{"formula": "CaCo2SiAs", "sg": "P4/mmm, no. 123", "xc": "r2SCAN", "ΔHf [eV per atom]": -0.6}
{"formula": "Mn3O4(OH)2", "sg": "Cm, no. 8", "xc": "r²SCAN+U", "magnetic moment per atom [μ_B/atom]": 1.0}
{"formula": "potassium lithium beryllium fluoride KLiBeF4", "sg": "P63, no. 173", "xc": "r²SCAN0", "volume per atom [Å³ per atom]": 13}
{"formula": "thorium molybdenum boride ThMoB4", "sg": "Cmmm, no. 65", "xc": "PBEsol", "ΔHf [eV per atom]": -0.6}
{"formula": "KMnO4", "sg": "Pnma", "case": "temperature: 800", "xc": "PET-MAD", "linear thermal expansivity α averaged over 300–800 K in MD with a foundation potential [×10⁻⁶ K⁻¹]": 78.8, "thermal expansion anisotropy (max − min over the cell axes) from 300 K to 800 K in MD with a universal interatomic potential [×10⁻⁶ K⁻¹]": 118.1}
{"formula": "Pd2TeSe3", "sg": "P1, no. 1", "xc": "r²SCAN+rVV10", "calculated band gap [eV]": 0.3}
{"formula": "lutetium osmium boride LuOsB4", "sg": "Cmmm, no. 65", "case": "without spin polarization", "xc": "r2SCAN", "calculated band gap [eV]": 0.0}
{"formula": "potassium nickel phosphide KNi2P2", "sg": "P4/mmm, no. 123", "xc": "r²SCAN+rVV10", "largest atomic magnetic moment [μB]": 0.54, "magnetic polarization J [T]": 0.15, "Fermi-level spin polarization magnitude [%]": 9, "energy of the lowest non-ferromagnetic order relative to the ferromagnetic state [meV per magnetic atom]": 1}
{"formula": "TlF (thallium fluoride)", "sg": "I213, no. 199", "xc": "PBE", "ΔHf [eV per atom]": -1.6, "experiment": "TlF (Pbcm): formation enthalpy = -324.7 kJ/mol (298 K)"}
{"formula": "lithium copper nickel fluoride LiCuNiF5", "sg": "C2/c, no. 15", "xc": "a study of an altermagnet's splitting in HSE06 (with r²SCAN+U's k-mesh correction)", "mean altermagnetic spin-splitting energy calculated with the HSE06 hybrid functional [eV]": 0.042}
{"formula": "spinel MnFe2O4", "sg": "Fd-3m", "xc": "r²SCAN+U+rVV10", "ΔHf [eV per atom]": -1.8, "experiment": "formation enthalpy = -1226.3 kJ/mol, or -1.8157 eV/atom (298 K)"}
{"formula": "CaMnO3 (calcium manganite)", "sg": "R-3, no. 148", "xc": "r²SCAN+U", "volume per atom [Å³ per atom]": 12}